DFT results

compound, system, theory, remark, result
a Si dangling bond (backed by three Si) near the interface of SiO2 on Si0.75Ge0.25(001) strained to Si, "0.8 Å into the Si0.75Ge0.25 from interface 2, total charge 0, reaction: Si• + NH3 → Si-NH2 + H", r2SCAN + harmonic transition-state theory, "one path at one site in one model; the bonds that change differ from those named; the released atom ends up bonded, not free; only H's modes are counted; no tunnelling; not checked against measurements", forward H/D kinetic isotope effect at 125 °C 7.4; forward H/D kinetic isotope effect at 400 °C 3.1
O vacancy near the interface of Hf0.5Zr0.5O2/SiO2 on Si(001), "0.1 Å into the amorphous SiO2 from interface 2, the first interface of SiO2 with Hf0.5Zr0.5O2, total charge +2, reaction: H in the O vacancy + H on a nearby anion → the vacancy + H2", r2SCAN + harmonic transition-state theory, "one path at one site in one model; only H's modes are counted, with one too many at the saddle; no tunnelling; not checked against measurements", forward H/D kinetic isotope effect at 125 °C 1.9; forward H/D kinetic isotope effect at 400 °C 1.4; reverse H/D kinetic isotope effect at 125 °C 1.1; reverse H/D kinetic isotope effect at 400 °C 1.2
regular aluminum-oxygen bond near the interface of amorphous HfO2 on amorphous Al2O3, "0.3 Å into the amorphous Al2O3 from interface 2, total charge 0, reaction: among the atoms of Al-O + H2, a step that breaks H-H and forms Hf-H, Hf-H and O-H", r2SCAN + harmonic transition-state theory, one path at one site in one model; a more direct path may be much lower; only H's modes are counted; no tunnelling; not checked against measurements, forward H/D kinetic isotope effect at 125 °C 2.4; forward H/D kinetic isotope effect at 400 °C 2.2; reverse H/D kinetic isotope effect at 125 °C 3.1; reverse H/D kinetic isotope effect at 400 °C 2.1
an O vacancy near the interface of amorphous Al2O3 on amorphous InGa3Zn2O8, "1.1 Å into the amorphous InGa3Zn2O8 from interface 1, total charge 0, reaction: the O vacancy + H2 → 2 H on its cations", r2SCAN + harmonic transition-state theory, one path at one site in one model; only H's modes are counted; no tunnelling; not checked against measurements, forward H/D kinetic isotope effect at 125 °C 4.1; forward H/D kinetic isotope effect at 400 °C 2.7; reverse H/D kinetic isotope effect at 125 °C 3.2; reverse H/D kinetic isotope effect at 400 °C 2.1
Si dangling orbital (•Si≡Ge2O) in the near-interface region of HfO2/SiO2 on (001)-oriented Si0.75Ge0.25 strained to the Si lattice, "0.4 Å into the Si0.75Ge0.25 from interface 4, the lower (001) face of Si0.75Ge0.25 against SiO2, total charge 0, reaction: Si• + H2O → Si-OH + H", r2SCAN + harmonic transition-state theory, "one path at one site in one model; the released atom ends up bonded, not free; only H's modes are counted; no tunnelling; not checked against measurements", forward H/D kinetic isotope effect at 125 °C 6.7; forward H/D kinetic isotope effect at 400 °C 3.1
an N vacancy near the interface of Si3N4 on the polar faces of Al0.25Ga0.75N, "1.2 Å into the amorphous Si3N4 from interface 1, the metal face, (0001), of Al0.25Ga0.75N against Si3N4, total charge +2, reaction: H in the N vacancy → the vacancy + H on a nearby anion", r2SCAN + harmonic transition-state theory, "one path at one site in one model; a higher saddle may be missing; more than one step, with one saddle converged; only H's modes are counted, with one too many at the saddle; no tunnelling; not checked against measurements", forward H/D kinetic isotope effect at 125 °C 0.5; forward H/D kinetic isotope effect at 400 °C 0.7
"threefold-coordinated Si atom bonded to two Si and one O, close to the interface of HfO2/SiO2 on Si(001)", "0.6 Å into the Si from interface 1, the upper (001) face of Si against SiO2, total charge 0, reaction: Si• + H2O → Si-OH + H", r2SCAN + harmonic transition-state theory, "one path at one site in one model; the released atom ends up bonded, not free; an end point may not be fully relaxed; only H's modes are counted; no tunnelling; not checked against measurements", forward H/D kinetic isotope effect at 125 °C 5.7; forward H/D kinetic isotope effect at 400 °C 2.8; reverse H/D kinetic isotope effect at 125 °C 1.9; reverse H/D kinetic isotope effect at 400 °C 1.6
missing O atom near the interface of amorphous HfO2 with amorphous SiO2, "0.8 Å into the amorphous SiO2 from interface 1, total charge +1, reaction: H in the O vacancy → the vacancy + H on a nearby anion", r2SCAN + harmonic transition-state theory, one path at one site in one model; only H's modes are counted; no tunnelling; not checked against measurements, forward H/D kinetic isotope effect at 125 °C 2.5; forward H/D kinetic isotope effect at 400 °C 1.8; reverse H/D kinetic isotope effect at 125 °C 4.3; reverse H/D kinetic isotope effect at 400 °C 2.5
near-interfacial In DB backed by one O and two As in the HfO2/InAs(001) heterostructure (In-terminated substrate), "0.3 Å into the InAs from interface 1, the upper cation-terminated (001) face of InAs against HfO2, total charge 0, reaction: In• + HF → In-F + H", r2SCAN + harmonic transition-state theory, "one path at one site in one model; the released atom ends up bonded, not free; only H's modes are counted; no tunnelling; not checked against measurements", forward H/D kinetic isotope effect at 125 °C 3.7; forward H/D kinetic isotope effect at 400 °C 2.3; reverse H/D kinetic isotope effect at 125 °C 2.2; reverse H/D kinetic isotope effect at 400 °C 1.7
regular indium-oxygen bond near the interface of amorphous Al2O3 on amorphous InGaZnO4, "2.0 Å into the amorphous InGaZnO4 from interface 1, total charge 0, reaction: In-O + NH3 → In-NH2 + H-O", r2SCAN + harmonic transition-state theory, "one path at one site in one model; the bonds that change differ from those named; an end point may not be fully relaxed; more than one step, with one saddle converged; only H's modes are counted; no tunnelling; not checked against measurements", forward H/D kinetic isotope effect at 125 °C 4.2; forward H/D kinetic isotope effect at 400 °C 2.5
Si2N2O/Si(001), "Si dangling bond (backed by three Si, a centre of the Pb family) near the interface, 0.8 Å into the Si from interface 1, total charge 0, reaction: Si-H + H2O → Si-OH + H2", r2SCAN + harmonic transition-state theory, one path at one site in one model; the bonds that change differ from those named; only H's modes are counted; no tunnelling; not checked against measurements, forward H/D kinetic isotope effect at 125 °C 1.8; forward H/D kinetic isotope effect at 400 °C 1.5; reverse H/D kinetic isotope effect at 125 °C 1.0; reverse H/D kinetic isotope effect at 400 °C 1.4
host-network oxygen near the interface of a-InGaZnO4 covered by a-HfO2, "2.8 Å into the amorphous InGaZnO4 from interface 2, total charge +1, reaction: O-H → H on another O, sought towards the channel's middle", r2SCAN + harmonic transition-state theory, one path at one site in one model; only H's modes are counted; no tunnelling; not checked against measurements, forward H/D kinetic isotope effect at 125 °C 3.7; forward H/D kinetic isotope effect at 400 °C 2.4
near-interface Ge dangling bond with three Ge back-bonds at GeO2/Ge(001), "1.5 Å into the Ge from interface 2, total charge 0, reaction: Ge-H → bare Ge + H on a nearby anion", r2SCAN + harmonic transition-state theory, one path at one site in one model; only H's modes are counted; no tunnelling; not checked against measurements, forward H/D kinetic isotope effect at 125 °C 2.2; forward H/D kinetic isotope effect at 400 °C 1.8
missing O atom near the interface of amorphous SiO2 with amorphous InGaZnO4, "6.3 Å into the amorphous InGaZnO4 from interface 2, total charge +2, reaction: H in the O vacancy + H on a nearby anion → the vacancy + H2", r2SCAN + harmonic transition-state theory, "one path at one site in one model; the reactants have a lower arrangement; only H's modes are counted, with one too many at the saddle; no tunnelling; not checked against measurements", forward H/D kinetic isotope effect at 125 °C 1.6; forward H/D kinetic isotope effect at 400 °C 1.3
O vacancy close to the Si(001)/Si4O5N2 interface, "0.3 Å into the amorphous Si4O5N2 from interface 1, total charge 0, reaction: Si-Si + NH3 → Si-NH2 + H-Si", r2SCAN + harmonic transition-state theory, "one path at one site in one model; an end point may not be fully relaxed; more than one step, with one saddle converged; only H's modes are counted; no tunnelling; not checked against measurements", forward H/D kinetic isotope effect at 125 °C 5.4; forward H/D kinetic isotope effect at 400 °C 2.8; reverse H/D kinetic isotope effect at 125 °C 2.1; reverse H/D kinetic isotope effect at 400 °C 1.7
missing O atom near the interface of amorphous Al2O3 with amorphous SiO2, "1.2 Å into the amorphous Al2O3 from interface 1, total charge 0, reaction: the O vacancy + H2 → 2 H on its cations", r2SCAN + harmonic transition-state theory, one path at one site in one model; only H's modes are counted; no tunnelling; not checked against measurements, forward H/D kinetic isotope effect at 125 °C 2.6; forward H/D kinetic isotope effect at 400 °C 2.1; reverse H/D kinetic isotope effect at 125 °C 1.8; reverse H/D kinetic isotope effect at 400 °C 1.5